Calculated properties

Formula & Theory & Remark & Rate per path of hopping in the second easiest direction (25 °C) [s⁻¹] & Rate per path of hopping in the second easiest direction (100 °C) [s⁻¹] & Rate per path of hopping in the second easiest direction (250 °C) [s⁻¹] & Rate per path of hopping in the second easiest direction (400 °C) [s⁻¹] \\
\hline
lone F ad-atom on W(100) & transition-state theory on r²SCAN+rVV10 & this method missed its lab check on barriers; the slab's magnetism may be an artefact; the prefactor is assumed, and may be tenfold off & 1.5e+08 & 1.5e+09 & 2.5e+10 & 1.2e+11 \\